Computed values

[DFT-LDA] AgCNS (#58), (001) biaxial strain, ε = +1.5%: strain-induced change in total energy = 1.026 meV per atom, direction-averaged in-plane stress σip (positive for tension) = 0.590 GPa
[MS-B86bl] CrAu5 (#123) (remark: not the ground state): magnetization M = 0.67 μB per atom
[r²SCAN] Cs2NaInCl4 (#10): average electronic part of the relative permittivity = 2.869, polarization-averaged long-wavelength refractive index = 1.694
[r2SCAN+D4] Li2Ca2SbBi (P-6m2): CBM effective mass = 0.41 mₑ